Simulation summary

Compound	Space group	Case	Theory	Cell volume per atom [A^3/atom]
Ca2RuSnO6	P4/mmm	-	DFT (PBE)	13
CInScTa	P3m1, no. 156	P3m1 configuration, 17% heteroatomic pairs	DFT (PBE)	17